DD-PBE0 on HSE06 geometries gives the N_{i}-Y_{Al} associate in aluminum nitride (AlN) (charge +2, spin 1/2, about C1 symmetry, nucleus: N with 1 N at 1.19 Å, 1 Al at 1.88 Å and 1 Y at 2.35 Å, part of the defect and with the most spin) a ¹⁴N isotropic hyperfine coupling constant of 15.7 MHz, a ¹⁴N anisotropic hyperfine constant b (A∥ = a + 2b) of 30.1 MHz, a ¹⁴N nuclear quadrupole coupling constant of 4.74 MHz and a Voronoi spin population of the atom of 0.528 electrons.